Simulation summary

orthorhombic PdSi, under biaxial strain of -3% in the (001) plane, other dimensions fixed by PET-OMAD-S (machine-learned potential) (remark: without LO-TO splitting) → highest Γ-point phonon frequency 414 cm⁻¹
AlB2N2P (#119) by HSE06 → calculated bandgap 2.10 eV